First-principles data

amorphous SiO2 with 4.1 OH per nm², reaction (O)2SiH(NMe2)* + H2O → (O)2SiH(OH)* + HNMe2 (co-reactant's ligand exchange; following O-H* + SiH(NMe2)3 → O-SiH(NMe2)2* + HNMe2 and then O-H* + O-SiH(NMe2)2* → (O)2SiH(NMe2)* + HNMe2; the grafted Si is bonded to two O of the surface), 1.45 nm² cell / HSE06-D3(BJ)//r2SCAN+rVV10 with a ωB97M-V cluster correction (remark: r2SCAN+rVV10 missed its lab check on barriers; one patch of a glass that a learned potential made) / energy barrier relative to the adsorbed reactants 0.80 eV / E(TS) − E(separated reactants) 0.27 eV / ΔE‡_rev (adsorbed products → TS) 1.22 eV / overall barrier height including desorption, max(E$_j$ − E$_i$) over all states i and later states j 0.80 eV
GaN(10-10) surface passivated with one fluorine atom on every top-layer gallium and one hydrogen atom on every top-layer nitrogen, etch step *GaF + *NH + HF(g) + H2O(g) → *GaF-F + *NH-H + H2O(g) (HF splitting its H-F bond over GaF and NH, with H2O as the proton's relay), lateral cell size: 0.99 nm² / RPBE//r2SCAN+rVV10 (remark: not checked against measurements; a higher saddle may lie on the way; the saddle covers only a later part of the step) / activation barrier relative to the adsorbed reactants 2.21 eV / ΔE‡ measured from the separated reactants 1.58 eV / maximum energy increase from any state to any later state along the reaction path, counting desorption 2.21 eV